Task: estimate the r2SCAN result for a randomly mixed alloy of Pb0.238Ti0.762O2 (space group P42/mnm, tetragonal).
Answer: energy of formation -2.71 eV/atom

Task: estimate the r2SCAN result for a self-trapped hole in CaB12H12 (space group C2/c).
Answer: trapping energy 0.61 eV, level above valence band 1.70 eV, distortion energy 1.09 eV and hopping barrier 0.61 eV

Q: What does r2SCAN give for the (0001) surface plane of hcp Tl (Tl-terminated, with Tl beneath)?
A: The surface energy is 0.36 J/m2.
Experimentally, Tl (phase not stated) has a mean surface energy of 0.562 J/m² (525 to 559 K).

Task: estimate the r2SCAN result for the (102) surface of Eu5Sn3H (space group I4/mcm) (ending in Eu over Sn).
Answer: outer atoms move out from slab middle (Eu) -0.13 Å

Task: estimate the HSE06 result for interstitial H in La4Si2O7Se3 (space group I41/amd).
Answer: transition level above valence band (+1/-1) 2.06 eV and transition level below conduction band (+1/-1) 1.27 eV

Task: estimate the r2SCAN result for the (100) surface plane of monoclinic CaCr(PO4)2 (space group C2/m, monoclinic) (O-terminated, with O beneath).
Answer: surface energy 1.14 J/m2

Task: estimate the r2SCAN with HSE06 band edges result for V vacancy in Sr2V2O7 (space group C2/m).
Answer: transition level above valence band (0/-1) 2.75 eV, transition level below conduction band (0/-1) 2.15 eV, transition level above valence band (-1/-2) 2.89 eV, transition level below conduction band (-1/-2) 2.01 eV, transition level above valence band (-2/-3) 3.99 eV and transition level below conduction band (-2/-3) 0.90 eV

Q: What does r2SCAN with HSE06 band edges give for strontium replacing silver in rhombohedral AgBiS2 (space group R-3m, rhombohedral) (remark: further charges may be stable)?
A: The transition level above valence band (+1/0) is 1.11 eV and the transition level below conduction band (+1/0) is 0.00 eV.

Task: estimate the r2SCAN result for a random alloy of Zr2.625Rh0.375N4 (space group Pnma).
Answer: mean sizes of spin moments in atomic spheres (Rh) 0.14 μB

Q: What does r2SCAN+rVV10 give for the (11-1) surface plane of triclinic C30H26Cu3N4O10 (space group P-1, triclinic) (terminated by H (out of C2H2), with COH3 (out of C2O3H4), H, CO2H (out of C2O3H4), 2 C, O, CuH, H, C2H (out of C2H2) and C3NH beneath)?
A: The surface energy is 0.19 J/m2.

Task: estimate the r2SCAN result for the (10-1) surface of Sr2YSbO6 (space group P21/c) (ending in O over O and O, from the bulk band edges).
Answer: electron affinity 1.57 eV

Q: What does r2SCAN with HSE06 band edges give for a copper-site vacancy in monoclinic Cu2CdSnSe3S (space group Cm, monoclinic) (at the defect's most favorable μ limit)?
A: The formation energy with Fermi level at valence band top (charge 0) is 0.79 eV and the formation energy with Fermi level at valence band top (charge -1) is 0.83 eV.